O-site vacancy in a low-density amorphous InGaZnO4 model (5.53 g/cm³), structure 4, 168 atoms per cell by HSE06 (relaxed in HSE06) + transition-state theory with r2SCAN prefactors (remark: a learned potential made the glass; not checked against measurements; corrected for the glass's own relaxation) -> log10 of the defect's diffusivity in cm²/s (charge +2, at 100 °C) -18.3, log10 of the defect's diffusivity in cm²/s (charge +2, at 200 °C) -14.6, log10 of the defect's diffusivity in cm²/s (charge +2, at 300 °C) -12.2, log10 of the defect's diffusivity in cm²/s (charge +2, at 400 °C) -10.5